Simulation summary

Within SCC-DFTB (tight binding), 4H hexagonal Ag (+0.75% [11̄00] uniaxial strain) is found to have a lowest optical phonon at the zone centre (negative if imaginary) of 31.70 cm⁻¹.

Within PBEsol, Sr₂RuSnO₆ [I4/m] (uniaxial ε_[110] = +4.5%, ε⊥ = 0) is found to have a mean distance to the nearest neighbour of 2.127 Å, a shortest distance from Sn to its first shell of neighbours of 2.050 Å and a longest distance from Sn to its first shell of neighbours of 2.132 Å.

Within SevenNet-0 (machine-learned potential), Ge₃S₂Se [I4/mmm] is found to have a lowest optical phonon at the zone centre (negative if imaginary) of -169.5 cm⁻¹.

Ge₅Si₃ [Cm] (-2% [010] uniaxial strain) was studied in GFN1-xTB (tight binding), where its energy relative to the unstrained cell equals 3.285 meV/atom and its uniaxial stress, positive in tension equals -2.219 GPa.

Be₂C [Fm3̄m] was studied in PBEsol, where its shear modulus (Hill average) equals 237.0 GPa, its Young's modulus (Hill average) equals 513.9 GPa, its elastic constant C11 equals 580.4 GPa, its elastic constant C12 equals 18.71 GPa and its elastic constant C44 equals 211.6 GPa. In experiments on it, the Young's modulus is 350 GPa.

Within WC, HfWRu₂ [Pmmm] is found to have a density of states within about 0.2 eV of the Fermi level of 1.020 states/eV per atom and a mean Fermi velocity of 3.728 10⁵ m/s.

Pb₅S₃Se₂ [R3̄m] (+4.5% biaxial strain parallel to (0001)) was studied in HSE06, where its calculated band gap equals 0.27 eV.

Within rSCAN, YNbSe₂Te₂ [P6̄m2] (P = 8 GPa) is found to have a calculated band gap of 0.00 eV.